hybrid DFT (HSE06) run on HfTaNbC3 (space group P-3m1, #164) finished: electronic density of states near the Fermi level (within about 0.4 eV) = 0.243 states/eV per atom, isotropic shear modulus μ (Hill approximation) = 236.7 GPa, Young's modulus E in the Hill approximation = 565.8 GPa, elastic stiffness c11 = 617.2 GPa, elastic stiffness c12 = 140.9 GPa, elastic stiffness c13 = 170.7 GPa
DFT (PBEsol) run on LuNbSe4 (space group C2/c, #15) finished: atomic volume = 23 A^3/atom
rVV10 run on XeF2 (space group I4/mmm), at 2 GPa finished: atomic volume = 19 A^3/atom
DFT (PBEsol) run on ZnGa2SnN4 (space group I-4, #82) finished: hole effective mass (harmonic mean over directions) = 0.229 m₀, isotropic shear modulus μ (Hill approximation) = 84.59 GPa, Young's modulus E in the Hill approximation = 217.4 GPa, elastic stiffness c11 = 235.0 GPa, elastic stiffness c12 = 138.1 GPa
DFT (PBEsol) run on AlGaO2 (space group Cc, #9) finished: maximum zone-centre vibrational frequency of the computational cell = 741.6 cm^-1, GaO–AlO mixing energy (Imm2 endmembers as reference) = -48.31 meV atom⁻¹
hybrid DFT (HSE06) run on WH (space group P63/mmc) finished: electronic density of states near the Fermi level (within about 0.2 eV) = 0.254 states/eV per atom, average electron speed at the Fermi level = 4.757 10⁵ m/s
HISS run on ScPdP (space group P-62m, #189) finished: atomic volume = 16 A^3/atom
optPBE-vdW run on VPt2Ag (space group P4/mmm, #123) (remark: without LO-TO splitting) finished: highest phonon wavenumber at q = 0 (without LO–TO splitting) = 278 cm^-1
revTPSS run on Sc2SiTe (space group R3m, #160) finished: atomic volume = 23 A^3/atom
DFT (r2SCAN) run on Ti4AlSn (space group C2/m, #12) finished: room-temperature resistivity = 30 μΩ cm
DFT (r2SCAN) run on ZrTiGe (space group I4/mmm, #139) finished: lattice parameter a = 3.810 Å, length of lattice vector c = 14.96 Å, crystallographic density D_x = 6.476 g/cm3, ⟨d_NN⟩ = 2.737 Å, average distance between Zr and its 5 nearest neighbours = 2.803 Å
BEEF-vdW run on L21 ScPd2In (remark: without LO-TO splitting) finished: highest phonon wavenumber at q = 0 (without LO–TO splitting) = 196 cm^-1
PET-OMAD-S (machine-learned potential) run on Cs2CoS2F (space group P-3m1, #164), under uniaxial strain of +0.75% in the [0001] direction finished: total energy per atom referenced to zero strain = 0.340 meV atom⁻¹, uniaxial normal stress (compression negative) = 0.693 GPa
hybrid DFT (HSE06) run on sodium tetrahydridogallate (space group F-43m, #216) finished: calculated band gap = 5.5 eV
PBEsol+D3 run on CdHg3Te4 (space group Amm2, #38) finished: lowest optical phonon frequency at Γ (imaginary shown as negative) = 16.26 cm^-1
r²SCAN-L run on V6SiAs (space group Pm-3, #200) finished: ΔH_f = -0.4 eV/atom